DFT results

compound  symmetry  theory  result
Ba₄Bi₃SbO₁₂  C2/m  r2SCAN meta-GGA  electron occupation of the 5p subshell per barium atom 5.9; occupied Ba 5p band center relative to the valence band maximum -11.80 eV; electron occupation of the 6s subshell per bismuth atom 1.5; occupied Bi 6s band center relative to the valence band maximum -8.62 eV; electron occupation of the 6p subshell per bismuth atom 1.2; occupied Bi 6p band center relative to the valence band maximum -4.67 eV
Sc3Pt2Ga  P4/mmm  r2SCAN meta-GGA  electron occupation of the 4p subshell per gallium atom 2.5; gallium 4p band centre (filled states only, Fermi level at zero) -2.78 eV
V₂MoCr  R3̄m  r2SCAN meta-GGA  electron occupation of the 3d subshell per vanadium atom 3.9; vanadium 3d band centre (filled states only, Fermi level at zero) -1.78 eV; electron occupation of the 4d subshell per molybdenum atom 5.5; molybdenum 4d band centre (filled states only, Fermi level at zero) -2.36 eV; electron occupation of the 3d subshell per chromium atom 5.1; chromium 3d band centre (filled states only, Fermi level at zero) -1.81 eV
CaGaO(BO3)  Ccc2  r2SCAN meta-GGA  electron occupation of the 2p subshell per oxygen atom 5.0; occupied O 2p band center relative to the valence band maximum -2.03 eV
La₅IrIn₂  Pbam  r2SCAN meta-GGA  electron occupation of the 5d subshell per lanthanum atom 2.1; lanthanum 5d band centre (filled states only, Fermi level at zero) -1.55 eV; electron occupation of the 4f subshell per lanthanum atom 0.1; lanthanum 4f band centre (filled states only, Fermi level at zero) -1.47 eV; electron occupation of the 5d subshell per iridium atom 7.9; iridium 5d band centre (filled states only, Fermi level at zero) -2.86 eV
LaY₂Ir₂PtZn₃  Amm2  r2SCAN meta-GGA  electron occupation of the 5d subshell per iridium atom 8.3; iridium 5d band centre (filled states only, Fermi level at zero) -2.44 eV; electron occupation of the 5d subshell per platinum atom 9.2; platinum 5d band centre (filled states only, Fermi level at zero) -3.41 eV; electron occupation of the 3d subshell per zinc atom 10; zinc 3d band centre (filled states only, Fermi level at zero) -7.26 eV
LaRh2SnP  P4/nmm  r2SCAN meta-GGA  electron occupation of the 5d subshell per lanthanum atom 2.1; lanthanum 5d band centre (filled states only, Fermi level at zero) -2.78 eV; electron occupation of the 4f subshell per lanthanum atom 0.2; lanthanum 4f band centre (filled states only, Fermi level at zero) -2.06 eV; electron occupation of the 4d subshell per rhodium atom 8.4; rhodium 4d band centre (filled states only, Fermi level at zero) -2.87 eV
SrMgGaSn₂  I4̄m2  r2SCAN meta-GGA  electron occupation of the 4s subshell per gallium atom 1.3; gallium 4s band centre (filled states only, Fermi level at zero) -6.36 eV; electron occupation of the 4p subshell per gallium atom 2.4; gallium 4p band centre (filled states only, Fermi level at zero) -3.42 eV; electron occupation of the 5s subshell per tin atom 1.6; tin 5s band centre (filled states only, Fermi level at zero) -7.31 eV